compound  space group  system  functional  remark  average electron effective mass [m_0]
Mg2SnO4  Pbam  -  PBEsol  -  0.30
cubic yttrium oxide  -  (001) biaxial strain, ε∥ = +2.4%, ε⊥ = 0  PBEsol  -  0.50
MoWSe₂Te₂  P3m1  (0001) biaxial strain, ε∥ = +2.25%, ε⊥ = 0  r2SCAN  doubtful  0.85
Zr₂CaSrO₆  P4/mmm  -  mBJ  -  0.61
B₅P₃As₂  R3m  -  MS2  -  0.31
In3Ga2AlN6  P3m1  -  PBEsol  doubtful: the differences between the cells may be largely numerical noise or rounding  0.08
La2ScAlO6  P4/mmm  at 4.5 GPa  PBEsol  -  0.54
BeHgS₂  P3m1  -  revPBE  -  0.16
TaSrSbO₆  F4̄3m  -  PBE  -  0.37
CaKCO₃F  P6̄m2  -  vdW-DF-cx  -  0.62
CdHg2Te3  C2  +1.5% uniaxial strain along [100]  PBE+D3(BJ)  -  0.33
Zr2Se3Te  -  sheet  PBE  doubtful  0.76
Hf₂MgO₅  Cmcm  uniaxial strain ε = +0.75% along [001]  PBEsol  -  0.47
BaCaW2O8  I-4  on the lattice of BaSrW2O8  PBEsol  doubtful  1.99
AlSc₂N₃  C2/m  uniaxial strain ε = -1.5% along [100]  PBEsol  -  0.26
thortveitite-type indium disilicate  -  uniaxial strain ε = +1.2% along [100]  PBE+D3  -  0.35